According to r²SCAN, B impurity at the hcp Ru (11-24)[1-100] symmetric tilt GB (interstitial, 3.1 solute atoms per nm²) has a shortest B-Ru distance of 2.16 Å, a Bader charge of the B solute of -0.16 e and an expansion normal to the boundary, relative to the clean one of 0.10 Å. According to RPBE//r2SCAN+rVV10, the etch reaction 1/2 In2O3(s) + 3 HCl(g) + CO(g) → InCl3(CO)(g) + 1.5 H2O(g) of In2O3(s) in Ia-3 (remark: only r2SCAN+rVV10 has a lab check's verdict; the last uptake includes an O atom's return to its site) has an overall reaction energy per atom removed of -1.39 eV.